- Zr6AlC4 (Cmcm, orthorhombic): r²SCAN plasma energy 2.93 eV, RMS Fermi velocity 3.54 ×10⁵ m/s, bulk resistivity × electron mean free path 22.8 ×10⁻¹⁶ Ω m², lowest plasma frequency ωp 1.85 eV, largest principal plasma frequency 3.73 eV, ρλ product along the best axis 15.4 ×10⁻¹⁶ Ω m²
- WMo6Cr (P4/mmm): r²SCAN plasma energy 5.27 eV, RMS Fermi velocity 5.83 ×10⁵ m/s, bulk resistivity × electron mean free path 11.2 ×10⁻¹⁶ Ω m², lowest plasma frequency ωp 5.25 eV, largest principal plasma frequency 5.29 eV, ρλ product along the best axis 10.8 ×10⁻¹⁶ Ω m²
- Nb4AlC2 (Cmcm): r²SCAN plasma energy 3.36 eV, RMS Fermi velocity 3.76 ×10⁵ m/s, bulk resistivity × electron mean free path 17.9 ×10⁻¹⁶ Ω m², lowest plasma frequency ωp 2.54 eV, largest principal plasma frequency 4.19 eV, ρλ product along the best axis 11.4 ×10⁻¹⁶ Ω m²
- Cu3AgIn (C2/m, monoclinic): r²SCAN plasma energy 5.82 eV, RMS Fermi velocity 8.46 ×10⁵ m/s, bulk resistivity × electron mean free path 13.0 ×10⁻¹⁶ Ω m², lowest plasma frequency ωp 5.38 eV, largest principal plasma frequency 6.55 eV, ρλ product along the best axis 10.4 ×10⁻¹⁶ Ω m²
- Ba2Cu4Zn5 (C2/m, monoclinic): r²SCAN plasma energy 3.40 eV, RMS Fermi velocity 4.54 ×10⁵ m/s, bulk resistivity × electron mean free path 20.8 ×10⁻¹⁶ Ω m², lowest plasma frequency ωp 3.30 eV, largest principal plasma frequency 3.56 eV, ρλ product along the best axis 18.8 ×10⁻¹⁶ Ω m²
- Cr2SiO6 (Pnnm, orthorhombic): r²SCAN+U plasma energy 0.64 eV, RMS Fermi velocity 1.68 ×10⁵ m/s, bulk resistivity × electron mean free path 218 ×10⁻¹⁶ Ω m², lowest plasma frequency ωp 0.51 eV, largest principal plasma frequency 0.81 eV, ρλ product along the best axis 153 ×10⁻¹⁶ Ω m²
- ZrV4B2 (Cmmm, orthorhombic): r²SCAN plasma energy 3.92 eV, RMS Fermi velocity 3.66 ×10⁵ m/s, bulk resistivity × electron mean free path 12.6 ×10⁻¹⁶ Ω m², lowest plasma frequency ωp 3.41 eV, largest principal plasma frequency 4.26 eV, ρλ product along the best axis 10.6 ×10⁻¹⁶ Ω m²
- Li2PtGa (F-43m, cubic): r²SCAN plasma energy 7.58 eV, RMS Fermi velocity 9.56 ×10⁵ m/s, bulk resistivity × electron mean free path 8.59 ×10⁻¹⁶ Ω m²
- Sr3LaAl3TaO12 (Amm2, orthorhombic): r²SCAN plasma energy 1.29 eV, RMS Fermi velocity 1.70 ×10⁵ m/s, bulk resistivity × electron mean free path 54.1 ×10⁻¹⁶ Ω m², lowest plasma frequency ωp 1.24 eV, largest principal plasma frequency 1.36 eV, ρλ product along the best axis 49.8 ×10⁻¹⁶ Ω m²
- RhSi4As4 (P1, triclinic): r²SCAN plasma energy 3.05 eV, RMS Fermi velocity 4.65 ×10⁵ m/s, bulk resistivity × electron mean free path 26.7 ×10⁻¹⁶ Ω m², lowest plasma frequency ωp 2.63 eV, largest principal plasma frequency 3.34 eV, ρλ product along the best axis 23.0 ×10⁻¹⁶ Ω m²
- Ba2Ag3Zn4Ga (P-4m2, tetragonal): r²SCAN plasma energy 3.81 eV, RMS Fermi velocity 5.13 ×10⁵ m/s, bulk resistivity × electron mean free path 19.5 ×10⁻¹⁶ Ω m², lowest plasma frequency ωp 2.88 eV, largest principal plasma frequency 4.19 eV, ρλ product along the best axis 15.9 ×10⁻¹⁶ Ω m²
- rutile iridium oxide: r²SCAN plasma energy 3.95 eV, RMS Fermi velocity 3.70 ×10⁵ m/s, bulk resistivity × electron mean free path 12.0 ×10⁻¹⁶ Ω m², lowest plasma frequency ωp 3.23 eV, largest principal plasma frequency 4.27 eV, ρλ product along the best axis 10.7 ×10⁻¹⁶ Ω m²
- Ca3Pt2Zn (Pnma, orthorhombic): r²SCAN plasma energy 2.78 eV, RMS Fermi velocity 4.30 ×10⁵ m/s, bulk resistivity × electron mean free path 28.9 ×10⁻¹⁶ Ω m², lowest plasma frequency ωp 2.57 eV, largest principal plasma frequency 3.11 eV, ρλ product along the best axis 22.9 ×10⁻¹⁶ Ω m²
- TaRh5Al4 (P4/mmm, tetragonal): r²SCAN plasma energy 4.59 eV, RMS Fermi velocity 6.67 ×10⁵ m/s, bulk resistivity × electron mean free path 17.1 ×10⁻¹⁶ Ω m², lowest plasma frequency ωp 4.37 eV, largest principal plasma frequency 4.69 eV, ρλ product along the best axis 16.2 ×10⁻¹⁶ Ω m²
- Mg4Ir7Sb6 (Im-3m, cubic): r²SCAN plasma energy 2.43 eV, RMS Fermi velocity 4.24 ×10⁵ m/s, bulk resistivity × electron mean free path 37.7 ×10⁻¹⁶ Ω m²
- MgPt2In4 (R-3m): r²SCAN plasma energy 5.79 eV, RMS Fermi velocity 8.55 ×10⁵ m/s, bulk resistivity × electron mean free path 13.3 ×10⁻¹⁶ Ω m², lowest plasma frequency ωp 3.78 eV, largest principal plasma frequency 6.57 eV, ρλ product along the best axis 10.8 ×10⁻¹⁶ Ω m²